DFT results

## Mn3ClF5 (space group Cmmm, no. 65)
r2SCAN+U results
remark: has imaginary modes
most imaginary phonon frequency: -32 cm-1
highest phonon frequency: 479 cm-1
highest longitudinal phonon frequency at gamma: 464 cm-1

## KFeMo2O8 (space group P-3m1, no. 164)
r2SCAN+U results
remark: has imaginary modes
most imaginary phonon frequency: -38 cm-1
highest phonon frequency: 991 cm-1

## YBi(BO3)2 (space group R-3, no. 148)
r2SCAN meta-GGA results
remark: has imaginary modes
most imaginary phonon frequency: -33 cm-1
highest phonon frequency: 1345 cm-1
highest longitudinal phonon frequency at gamma: 1345 cm-1

## Ta3O8 (space group Pmma)
r2SCAN meta-GGA results
remark: has imaginary modes
most imaginary phonon frequency: -18 cm-1